r2SCAN with HSE06 band edges predicts that a Ta dopant on a Mg site (Ta_Mg) in Zn3MgSe4 [#215] (chemically ordered alloy) (remark: such peaks were too low in GaN) has a vertical emission energy for radiative electron capture by the +2 state of 1.26 eV.

r2SCAN+rVV10 with HSE06 band edges predicts that interstitial Mg in Al4Sb3As [P-43m] (an ordered alloy) (remark: a lower state may be missing; the guest may have taken a host atom's site; such peaks were too low in GaN) has a luminescence band maximum for radiative capture of a hole by the defect with charge 0 of 0.63 eV.

r2SCAN+rVV10 with HSE06 band edges predicts that Si on Cd's site in zinc-blende CdTe [F-43m] (remark: a charge may not be stable; such peaks were too low in GaN) has a luminescence band maximum for radiative capture of a hole by the defect with charge +1 of 0.47 eV.

r2SCAN with HSE06 band edges gives the Co interstitial (Co_i) in GaInZnO4 [#160] (remark: a lower state may be missing; such peaks were too low in GaN) a luminescence band maximum for radiative capture of a hole by the defect with charge +1 of 1.76 eV.

r2SCAN with HSE06 band edges predicts that the Mo interstitial (Mo_i) in Si2CN4 [#41] (remark: a lower state may be missing; such peaks were too low in GaN) has a vertical emission energy for radiative electron capture by the +1 state of 2.42 eV.

r2SCAN with HSE06 band edges gives a W dopant on an Al site (W_Al) in luzonite AlGa3As4 (chemically ordered alloy) (remark: such peaks were too low in GaN) a luminescence band maximum for radiative capture of a hole by the defect with charge 0 of 0.96 eV.

r2SCAN with HSE06 band edges gives a Ce dopant on an Al site (Ce_Al) in yttrium aluminum garnet (Al5Y3O12) (16a site, CN = 6 (O), d_avg = 1.92 Å) (remark: such peaks were too low in GaN; not checked against measurements) a luminescence band maximum for radiative capture of a hole by the defect with charge 0 of 3.03 eV.

r2SCAN with HSE06 band edges predicts that a Pb dopant on a Zn site (Pb_Zn) in Zn4SeS3 [#215] (chemically ordered alloy) (remark: such peaks were too low in GaN) has a vertical emission energy for radiative electron capture by the +1 state of 1.65 eV.